Calculated properties

RPBE//rev-vdW-DF2 gives the reaction Ni(CH2CHCH2)(Cp)* → Ni(Cp)* + CH2CHCH2* on Si-terminated NiSi2(111) precovered with 7.8 Cl per nm² (1.15 nm² cell) (remark: the surface itself rearranges; the layer rearranges into a higher form than its reference, and a lower one may exist; it binds differently on the clean surface) a transition-state energy relative to that on the clean surface, both referenced to the gas phase of 2.95 eV.
rev-vdW-DF2 gives the reaction CH3CH2I* → CH2CH2I* + H* on Ru(0001) precovered with 2.5 acac per nm² (1.59 nm² cell, acac: acetylacetonate) (remark: this method missed its lab check on clean surfaces' barriers; the barrier may be too high, as the path starts above the reactants' lowest state; the clean surface's cell may differ in width; the clean surface's value is doubtful) a transition-state energy relative to that on the clean surface, both referenced to the gas phase of 1.93 eV.